| formula | space group | system | functional | remark | formation energy [eV] |
|---|---|---|---|---|---|
| trigonal C₆Si₅Sn | P3m1 | neutral Cᵢ, supercell size: 36 atoms, reference: pure elements | DFT-PBEsol | doubtful: it includes the strain energy of another functional's geometry | 5.18 |